Computed values

We ran GFN1-xTB (tight binding) on tetragonal ordered PbS0.2Te0.8 (I4/mmm) ((001)-plane biaxial strain: -1.5%) and found that its strain energy Es is 10.36 meV atom⁻¹ and its average in-plane stress (σxx + σyy)/2 (tensile > 0) is -3.896 GPa.
When a two-dimensional structure of GeSe (germanium(II) selenide) (biaxial strain ε∥ = -1%) is calculated with DFT (PBE), the strain energy Es is 2.019 meV atom⁻¹ and the mean normal membrane stress (tension positive) is -0.442 N/m.
When hexagonal ordered CuIn0.5Ga0.5O2 (P-6m2) (+1.5% [0001] uniaxial strain) is calculated with BLYP+D3(BJ), the strain energy Es is 2.558 meV atom⁻¹ and the σ (uniaxial, tension positive) is 4.385 GPa.
When monoclinic ordered Cd0.5Zn0.5S0.125Te0.875 (Cm) ((100)-plane biaxial strain: -2%) is calculated with DFT (PBE), the strain energy Es is 4.767 meV atom⁻¹ and the average in-plane stress (σxx + σyy)/2 (tensile > 0) is -1.236 GPa.
We ran MACE-MPA-0 (machine-learned potential) on HfGe2Si3N8 (C2) (-3% biaxial strain in the (001) plane) and found that its strain energy Es is 23.55 meV atom⁻¹ and its average in-plane stress (σxx + σyy)/2 (tensile > 0) is -11.97 GPa.
We ran DFT (PBEsol) on NbTi3O8 (C2/m) (-2.4% biaxial strain in the (100) plane) and found that its strain energy Es is 11.55 meV atom⁻¹ and its average in-plane stress (σxx + σyy)/2 (tensile > 0) is -6.976 GPa.
When trigonal GaTlPAs (P3m1) (+2% axial strain along [0001] at fixed cross-section) is calculated with DFT (PBEsol), the strain energy Es is 3.746 meV atom⁻¹ and the σ (uniaxial, tension positive) is 2.479 GPa.
When orthorhombic MoRu11 (Pmm2) (+2% [100] uniaxial strain) is calculated with CHGNet 0.3.0 (machine-learned potential), the strain energy Es is 2.708 meV atom⁻¹ and the σ (uniaxial, tension positive) is 2.743 GPa.
When rhombohedral BiSbSe2Te (R3m) ((0001)-plane biaxial strain: -1.2%) is calculated with PBE+D3(BJ), the strain energy Es is 2.078 meV atom⁻¹ and the average in-plane stress (σxx + σyy)/2 (tensile > 0) is -0.971 GPa.
We ran EAM (force field) on orthorhombic TaTi (Cmmm) ((001)-plane biaxial strain: +2%) and found that its strain energy Es is 10.86 meV atom⁻¹ and its average in-plane stress (σxx + σyy)/2 (tensile > 0) is 4.673 GPa.
When Cs2CoSe2 (Ibam) (-1.6% biaxial strain in the (100) plane) is calculated with DFT (PBEsol) (remark: not the ground state; doubtful), the strain energy Es is 1.685 meV atom⁻¹.
We ran DFT (PBE) on orthorhombic AgCdPO4 (Cmcm) ((001)-plane biaxial strain: -1%) and found that its strain energy Es is 1.211 meV atom⁻¹ and its average in-plane stress (σxx + σyy)/2 (tensile > 0) is -1.470 GPa.
We ran PET-OMat-S (machine-learned potential) on La3FeAl2O9 (P4/mmm) (+2% uniaxial strain along [001], other dimensions held) and found that its strain energy Es is 3.689 meV atom⁻¹ and its σ (uniaxial, tension positive) is 5.031 GPa.
We ran PET-OMat-S (machine-learned potential) on calcite-type vanadium(III) borate (R-3c) ((0001) plane strained biaxially by +2.4%, remaining dimensions unchanged) and found that its strain energy Es is 16.57 meV atom⁻¹ and its average in-plane stress (σxx + σyy)/2 (tensile > 0) is 11.20 GPa.
When tetragonal Ta2SrLi2O7 (I4/mmm) ((001)-plane biaxial strain: +1.2%) is calculated with DFT (PBE), the strain energy Es is 3.706 meV atom⁻¹ and the average in-plane stress (σxx + σyy)/2 (tensile > 0) is 4.023 GPa.
When orthorhombic Bi2PbPt4Sb (Pmm2) ((001)-plane biaxial strain: +1.5%) is calculated with DFT (PBE) (remark: doubtful), the strain energy Es is 4.317 meV atom⁻¹.
When monoclinic Co7PtGe7Si (Cm) ((010) plane strained biaxially by -3%, remaining dimensions unchanged) is calculated with PET-OMat-S (machine-learned potential), the strain energy Es is 29.52 meV atom⁻¹ and the average in-plane stress (σxx + σyy)/2 (tensile > 0) is -12.38 GPa.
When W2MoSi6 (C222) (+1.2% biaxial strain in the (100) plane) is calculated with DFT (r2SCAN), the strain energy Es is 6.281 meV atom⁻¹ and the average in-plane stress (σxx + σyy)/2 (tensile > 0) is 6.145 GPa.
We ran AM05 on rhombohedral ordered AlP0.5Sb0.5 (R3m) ((0001)-plane biaxial strain: +1%) and found that its strain energy Es is 2.036 meV atom⁻¹ and its average in-plane stress (σxx + σyy)/2 (tensile > 0) is 1.332 GPa.
When rhombohedral ZnCd4Mg2S7 (R-3m) ((0001)-plane biaxial strain: +2%) is calculated with PET-OMAD-S (machine-learned potential), the strain energy Es is 6.311 meV atom⁻¹ and the average in-plane stress (σxx + σyy)/2 (tensile > 0) is 2.663 GPa.
We ran PET-OMAD-S (machine-learned potential) on trigonal Si2CGe (P3m1) ((0001)-plane biaxial strain: +1%) and found that its strain energy Es is 1.514 meV atom⁻¹ and its average in-plane stress (σxx + σyy)/2 (tensile > 0) is 1.471 GPa.
We ran DFT (PBEsol) on Ge3Si (R3m) (-1.2% biaxial strain in the (11-20) plane) and found that its strain energy Es is 3.538 meV atom⁻¹ and its average in-plane stress (σxx + σyy)/2 (tensile > 0) is -2.131 GPa.
When 2H-Si0.5Ge0.5 (-0.75% [1-100] uniaxial strain) is calculated with DFT (LDA), the strain energy Es is 0.600 meV atom⁻¹ and the σ (uniaxial, tension positive) is -1.247 GPa.
When 21R-carborundum (+1.5% [0001] uniaxial strain) is calculated with PET-OMat-S (machine-learned potential), the strain energy Es is 3.561 meV atom⁻¹ and the σ (uniaxial, tension positive) is 7.349 GPa.
When B1 silver monochloride ((110)-plane biaxial strain: -1.5%) is calculated with MACE-MPA-0 (machine-learned potential), the strain energy Es is 0.855 meV atom⁻¹ and the average in-plane stress (σxx + σyy)/2 (tensile > 0) is -0.406 GPa.
We ran PET-OMat-S (machine-learned potential) on orthorhombic NiCoMn2 (Pmmm) ((001)-plane biaxial strain: -1%) and found that its strain energy Es is 3.208 meV atom⁻¹ and its average in-plane stress (σxx + σyy)/2 (tensile > 0) is -5.071 GPa.
We ran SevenNet-l3i5 (machine-learned potential) on SnGeSi2O8 (C2) (+2% uniaxial strain along [100]) and found that its strain energy Es is 0.601 meV atom⁻¹ and its σ (uniaxial, tension positive) is 0.602 GPa.
When trigonal Mo2W (P-3m1) ((0001)-plane biaxial strain: -0.5%) is calculated with EAM (force field), the strain energy Es is 1.224 meV atom⁻¹ and the average in-plane stress (σxx + σyy)/2 (tensile > 0) is -2.471 GPa.
When PbZr3O4F6 (Fm-3m) (+1.5% biaxial strain in the (001) plane) is calculated with CHGNet 0.3.0 (machine-learned potential), the strain energy Es is 2.773 meV atom⁻¹ and the average in-plane stress (σxx + σyy)/2 (tensile > 0) is 2.227 GPa.
When CdHgSSe (P3m1) (-0.8% uniaxial strain along [0001]) is calculated with DFT (PBEsol), the strain energy Es is 0.375 meV atom⁻¹ and the σ (uniaxial, tension positive) is -0.497 GPa.
We ran DFT (PBEsol) on GeSiO4 (Cmmm) (-2% biaxial strain in the (001) plane) and found that its strain energy Es is 11.01 meV atom⁻¹ and its average in-plane stress (σxx + σyy)/2 (tensile > 0) is -10.20 GPa.
When monoclinic TaSbO5 (P2/m) ((001)-plane biaxial strain: +2.4%) is calculated with AM05 (remark: doubtful: it includes the strain energy of another functional's geometry), the strain energy Es is 27.12 meV atom⁻¹.